crystal  space group  method  result
Rb2InBiCl6  R3  PET-MAD-S 1.6 (machine-learned potential)  elastic constant C44 8.23 GPa; Poisson's ratio (Hill average) 0.334; longitudinal speed of sound in a polycrystal 2.659 km/s; transverse speed of sound in a polycrystal 1.329 km/s; elastic Debye temperature 135.6 K
trigonal AlB3P2As2  P3m1  DFT-HSE06  elastic constant C44 73.46 GPa; Poisson's ratio (Hill average) 0.201; Vickers hardness (empirical estimate) 14.06 GPa; longitudinal speed of sound in a polycrystal 8.017 km/s; transverse speed of sound in a polycrystal 4.905 km/s; elastic Debye temperature 660.6 K
tetragonal SrLa3Zn2  P4/mmm  PET-OMAD-S (machine-learned potential)  elastic constant C44 18.83 GPa; Poisson's ratio (Hill average) 0.296; longitudinal speed of sound in a polycrystal 2.833 km/s; transverse speed of sound in a polycrystal 1.524 km/s; elastic Debye temperature 161.6 K
tetragonal Mo2Al  I4/mcm  PET-MAD-S 1.6 (machine-learned potential)  elastic constant C44 122.2 GPa; Poisson's ratio (Hill average) 0.256; longitudinal speed of sound in a polycrystal 6.526 km/s; transverse speed of sound in a polycrystal 3.735 km/s; elastic Debye temperature 498.1 K
tetragonal Ba2P  I4_1/amd  MACE-MPA-0 (machine-learned potential)  elastic constant C44 5.44 GPa; Poisson's ratio (Hill average) 0.300; longitudinal speed of sound in a polycrystal 2.947 km/s; transverse speed of sound in a polycrystal 1.577 km/s; elastic Debye temperature 144.8 K
Ti4MoPd3  P4/mmm  PET-MAD-S 1.6 (machine-learned potential)  elastic constant C44 51.51 GPa; Poisson's ratio (Hill average) 0.395; longitudinal speed of sound in a polycrystal 4.937 km/s; transverse speed of sound in a polycrystal 2.061 km/s; elastic Debye temperature 276.9 K
trigonal Ti2S  P-3m1  PET-OMAD-S (machine-learned potential)  elastic constant C44 75.66 GPa; Poisson's ratio (Hill average) 0.272; longitudinal speed of sound in a polycrystal 6.815 km/s; transverse speed of sound in a polycrystal 3.814 km/s; elastic Debye temperature 506.2 K
CsPdH3  P63/mmc  DFT-PBEsol  elastic constant C44 3.24 GPa; Poisson's ratio (Hill average) 0.315
tetragonal Ca2YMg3  P4/mmm  PET-MAD-S 1.6 (machine-learned potential)  elastic constant C44 28.06 GPa; Poisson's ratio (Hill average) 0.264
tetragonal LaYAgZn  P4mm  PET-MAD-S 1.6 (machine-learned potential)  elastic constant C44 24.78 GPa; Poisson's ratio (Hill average) 0.328; longitudinal speed of sound in a polycrystal 3.509 km/s; transverse speed of sound in a polycrystal 1.774 km/s; elastic Debye temperature 202.4 K
tetragonal La2NiZnC  P4/mmm  PET-OMat-S (machine-learned potential)  elastic constant C44 31.95 GPa; Poisson's ratio (Hill average) 0.303; longitudinal speed of sound in a polycrystal 4.446 km/s; transverse speed of sound in a polycrystal 2.361 km/s; elastic Debye temperature 283.9 K
tetragonal Sc2Hf2O5Se2  I4/mmm  MACE-MPA-0 (machine-learned potential)  elastic constant C44 35.02 GPa; Poisson's ratio (Hill average) 0.335; longitudinal speed of sound in a polycrystal 5.565 km/s; transverse speed of sound in a polycrystal 2.773 km/s; elastic Debye temperature 365.9 K
rhombohedral CdZnSn2O6  R3  MACE-MPA-0 (machine-learned potential)  elastic constant C44 17.72 GPa; Poisson's ratio (Hill average) 0.374; longitudinal speed of sound in a polycrystal 5.127 km/s; transverse speed of sound in a polycrystal 2.302 km/s; elastic Debye temperature 331.7 K
Zr3CN  R32  SevenNet-0 (machine-learned potential)  elastic constant C44 63.21 GPa; Poisson's ratio (Hill average) 0.350; longitudinal speed of sound in a polycrystal 6.346 km/s; transverse speed of sound in a polycrystal 3.045 km/s; elastic Debye temperature 410.6 K
TaNb3V2C3  P3m1  PET-MAD-S 1.6 (machine-learned potential)  elastic constant C44 32.17 GPa; Poisson's ratio (Hill average) 0.354; longitudinal speed of sound in a polycrystal 5.870 km/s; transverse speed of sound in a polycrystal 2.787 km/s; elastic Debye temperature 396.7 K
Pt2CdGa  P4/mmm  PET-OMat-S (machine-learned potential)  elastic constant C44 43.26 GPa; Poisson's ratio (Hill average) 0.390; longitudinal speed of sound in a polycrystal 3.645 km/s; transverse speed of sound in a polycrystal 1.550 km/s; elastic Debye temperature 205.4 K